First-principles data

Q: What does DFT (PBEsol) give for a Bi(Si) center in β-SiC (1 in 16)?
A: The calculated widest DOS gap near the Fermi level E_F is 1.311 eV and the calculated gap between the highest occupied and lowest unoccupied levels is 0.000 eV.
Experiment gives undoped SiC (3C, zincblende, F-43m) a band gap of 2.4 eV (298 K).

Q: What does optB86b-vdW give for S substituting for As (next to 1 B) in AlBAs2 (space group R3m) (1 in 14)?
A: The calculated widest DOS gap near the Fermi level E_F is 0.497 eV and the calculated gap between the highest occupied and lowest unoccupied levels is 0.000 eV.

Task: estimate the PBE0 result for a P(Al)^0 center in cubic AlP (54-atom cell).
Answer: calculated widest DOS gap near the Fermi level E_F 1.241 eV and calculated gap between the highest occupied and lowest unoccupied levels 1.056 eV
In the lab, undoped AlP (F-43m) shows a band gap of 2.5 eV (300 K).

Q: What does hybrid DFT (HSE06) give for a neutral S-on-Te antisite (next to 3 Sb) in a sheet of SnSb2S2Te2 (under -0.5% of biaxial strain in its plane, 28-atom cell)?
A: The calculated widest DOS gap near the Fermi level E_F is 0.535 eV and the calculated gap between the highest occupied and lowest unoccupied levels is 0.535 eV.